crystal & space group & theory & result \\
\hline
C8H7Cl2NO & P21/c & r2SCAN+rVV10 & zz component of the O electric-field-gradient tensor in its principal axis system -14.9 ×10²¹ V/m²; O quadrupolar asymmetry parameter η$_{Q}$ 0.28; magnitude of e²qQ/h at the O site 9.21 MHz; highest O NQR frequency 2.72 MHz; zz component of the N electric-field-gradient tensor in its principal axis system -7.59 ×10²¹ V/m²; N quadrupolar asymmetry parameter η$_{Q}$ 0.38 \\
BiGaTe3 & P21/m & r2SCAN+rVV10 & zz component of the Bi electric-field-gradient tensor in its principal axis system 8.53 ×10²¹ V/m²; Bi quadrupolar asymmetry parameter η$_{Q}$ 0.97; magnitude of e²qQ/h at the Bi site 87.1 MHz; highest Bi NQR frequency 13.4 MHz; zz component of the Ga electric-field-gradient tensor in its principal axis system -4.62 ×10²¹ V/m²; Ga quadrupolar asymmetry parameter η$_{Q}$ 0.05 \\
orthorhombic Al$_{2}$GeO$_{4}$ & Ama2 & DFT (r2SCAN) & zz component of the Al electric-field-gradient tensor in its principal axis system -2.35 ×10²¹ V/m²; Al quadrupolar asymmetry parameter η$_{Q}$ 0.46; magnitude of e²qQ/h at the Al site 8.33 MHz; highest Al NQR frequency 2.40 MHz; zz component of the Ge electric-field-gradient tensor in its principal axis system -17.7 ×10²¹ V/m²; Ge quadrupolar asymmetry parameter η$_{Q}$ 0.20 \\
monoclinic PtN$_{2}$Se$_{2}$ & C2/m & r2SCAN+rVV10 & zz component of the N electric-field-gradient tensor in its principal axis system -11.4 ×10²¹ V/m²; N quadrupolar asymmetry parameter η$_{Q}$ 0.01; magnitude of e²qQ/h at the N site 5.64 MHz; highest N NQR frequency 4.24 MHz; zz component of the Se electric-field-gradient tensor in its principal axis system -9.98 ×10²¹ V/m²; Se quadrupolar asymmetry parameter η$_{Q}$ 0.02 \\
orthorhombic K$_{2}$GaB$_{5}$O$_{10}$·4H$_{2}$O & C222$_{1}$ & DFT (r2SCAN) & zz component of the K electric-field-gradient tensor in its principal axis system 1.77 ×10²¹ V/m²; K quadrupolar asymmetry parameter η$_{Q}$ 0.86; magnitude of e²qQ/h at the K site 2.57 MHz; highest K NQR frequency 1.44 MHz; zz component of the Ga electric-field-gradient tensor in its principal axis system -1.85 ×10²¹ V/m²; Ga quadrupolar asymmetry parameter η$_{Q}$ 0.25 \\
orthorhombic TaAgRb$_{2}$Te$_{4}$ & Fddd & r2SCAN+rVV10 & zz component of the Ta electric-field-gradient tensor in its principal axis system -3.87 ×10²¹ V/m²; Ta quadrupolar asymmetry parameter η$_{Q}$ 0.24; magnitude of e²qQ/h at the Ta site 297 MHz; highest Ta NQR frequency 63.2 MHz; zz component of the Te electric-field-gradient tensor in its principal axis system 14.1 ×10²¹ V/m²; Te quadrupolar asymmetry parameter η$_{Q}$ 0.41 \\
Ba3Zn3Ga2 & Cmcm & DFT (r2SCAN) & zz component of the Ga electric-field-gradient tensor in its principal axis system -2.23 ×10²¹ V/m²; Ga quadrupolar asymmetry parameter η$_{Q}$ 0.48; magnitude of e²qQ/h at the Ga site 9.23 MHz; highest Ga NQR frequency 4.79 MHz \\
tetragonal IrFeRbAs$_{2}$ & I-4m2 & DFT (r2SCAN) & zz component of the As electric-field-gradient tensor in its principal axis system 5.99 ×10²¹ V/m²; As quadrupolar asymmetry parameter η$_{Q}$ 0.55; magnitude of e²qQ/h at the As site 45.0 MHz; highest As NQR frequency 23.6 MHz \\